LAK run on SnSiC2 (Pmm2) finished: electronic density of states near the Fermi level (within about 0.2 eV) = 0.297 states/eV per atom, average Fermi velocity = 7.023 10⁵ m/s